Calculated properties

Within HSE06+D3(BJ), ordered Hf0.25Zr0.25Ti0.5Te2 (P2/m) (uniaxial strain ∥ [100]: -2.25%) is found to have a calculated E_gap of 0.00 eV. Within HSE06+D3(BJ), IrSnSe4 (P2/m) (lattice fixed to that of IrSnS4) is found to have a calculated E_gap of 0.00 eV.